First-principles data

HfZrTiSe6 [P312] | r²SCAN+D3(BJ) | mean atomic volume: 24 Å^3/atom
Sn3SbO4F3 [R3, no. 146] | WC | average electron effective mass: 1.19 m_0